Compound & Space group & Method & Remark & Enthalpy of mixing ΔH_mix from the C2/m end members Pb5SeTe4 and Sn5SeTe4 [meV per atom] \\
\hline
Sn3Pb2SeTe4 & C2/m, #12 & r2SCAN+rVV10 & doubtful: it includes the strain energy of another functional's geometry & 4.166 \\